Calculations on a neutral tantalum antisite on the hafnium site (Ta_Hf) in HfTa₂C₂ [Immm, orthorhombic] (35-atom cell) with DFT-LDA yield a density of states within about 0.4 eV of the Fermi level of 0.325 states/eV per atom. With hybrid DFT (HSE06), we obtain for a substitutional boron impurity at the carbon site (B_C) (site 1 of 6) in Ta₂Mo₃CrC₆ [P3m1, trigonal] (1 in 24) a density of states within about 0.4 eV of the Fermi level of 0.349 states/eV per atom. Calculations on Ag₂Co₆CuIrAl₆ [I4mm, tetragonal] with DFT (PBEsol) yield a net moment of 0.48 μB per atom. Calculations on WC-type ZrSe [P-6m2, hexagonal] with hybrid DFT (HSE06) yield a density of states within about 0.2 eV of the Fermi level of 0.075 states/eV per atom. With mBEEF, we obtain for Ba₂SbH [P4/nmm, tetragonal] a mean electron mass of 0.28 electron masses. With hybrid DFT (HSE06), we obtain for a neutral tellurium vacancy (V_Te) (site 1 of 6) in CdHgZnTe₃ [P3m1, trigonal] (36-atom cell) a mean outward shift of the defect site's first shell of neighbours of 0.092 Å and a largest shift of a host atom of 1.858 Å. With DFT (r2SCAN), we obtain for a substitutional silicon impurity at the indium site (Si_In) (8-fold site) in Sr₃Mg₂In₉ [C2/m, monoclinic] (1 in 18) a density of states within about 0.4 eV of the Fermi level of 0.369 states/eV per atom. With DFT (r2SCAN), we obtain for the (100) surface of MgZr2In [I4/mmm] (8.7 Å film) a density of states within about 0.2 eV of the Fermi level of 0.985 states/eV per atom. With MACE-MPA-0 (machine-learned potential), we obtain for a neutral hydrogen interstitial defect (Hᵢ) in CaNbSi₂O₇ [C2, monoclinic] (33-atom cell, from the pure elements) a defect formation energy of 0.83 eV. Calculations on the BaRuPtO₆ (11-20) surface [P312, trigonal] (7.9 Å film) with DFT (PBEsol) yield a work function of 5.51 eV. Calculations on a substitutional nickel impurity at the platinum site (Ni_Pt) (site 2 of 2) in FeRh₅Pt₄ [P4/mmm, tetragonal] (25% Ni) with DFT (PBEsol) (remark: not the ground state) yield a density of states within about 0.4 eV of the Fermi level of 1.477 states/eV per atom, a spin polarisation near the Fermi level of 3.57 %, a net spin moment of the cell of 2.187 μB and a largest spin moment on one atom of 2.384 μB. With DD-r²SCANH, we obtain for LaZnF₅ [C2/c, monoclinic] a theoretical widest gap near the Fermi level of 10.90 eV and a theoretical gap between filled and empty levels of 10.90 eV. Calculations on a neutral oxygen vacancy (V_O) (next to 1 Cu and 1 La) in BaLaCuO₄ [I4mm, tetragonal] (35-atom cell) with hybrid DFT (HSE06) yield a density of states within about 0.4 eV of the Fermi level of 0.160 states/eV per atom. With HISS, we obtain for a substitutional yttrium impurity at the lanthanum site (Y_La) in CaLaFe₂O₆ [Pmn2₁, orthorhombic] (1 in 4) a net spin moment of the cell of 36 μB and a largest spin moment on one atom of 4.005 μB. Calculations on a neutral nitrogen interstitial defect (Nᵢ) in C14 Laves phase Na₂Ba [P6₃/mmc, hexagonal] (36-atom cell, Ba-rich) with DFT (r2SCAN) yield a defect formation energy of -0.45 eV. With DFT-LDA, we obtain for the MgSc₂Ni (110) surface [P4/mmm, tetragonal] (9.0 Å film) a density of states within about 0.2 eV of the Fermi level of 0.980 states/eV per atom. With HISS, we obtain for the La₂WN₄ (010) surface [Fddd, orthorhombic] (5.3 Å film) a theoretical band gap of 2.64 eV. With r²SCAN+rVV10, we obtain for the FeTa₂O₆ (010) surface [C2/m, monoclinic] (3.8 Å film) an ionization potential of 4.09 eV. With hybrid DFT (HSE06), we obtain for Cd substituting for Sn in La3NiSn [P63/mmc] (1 in 6) a density of states within about 0.4 eV of the Fermi level of 0.822 states/eV per atom. With TM, we obtain for a neutral boron interstitial defect (Bᵢ) in Mg₂ScZn₉ [C2/m, monoclinic] (36-atom cell, from the pure elements) (remark: doubtful: it includes the strain energy of another functional's geometry) a defect formation energy of 2.20 eV. With DFT (r2SCAN), we obtain for a neutral selenium vacancy (V_Se) (3-fold site) in Co₄AgSe₈ [I-4m2, tetragonal] (26-atom cell) a density of states within about 0.4 eV of the Fermi level of 0.553 states/eV per atom. With DD-r²SCANH, we obtain for InGa3Al2N6 [P31m] a theoretical widest gap near the Fermi level of 3.951 eV and a theoretical gap between filled and empty levels of 3.951 eV. Calculations on Sn₄BiP₂ [C2/m, monoclinic] with hybrid DFT (HSE06) yield a theoretical band gap of 0.00 eV. Calculations on the Hf₂CuIn (100) surface [I4/mmm, tetragonal] (6.6 Å film) with DFT (PBEsol) yield a surface energy of 1.85 J/m².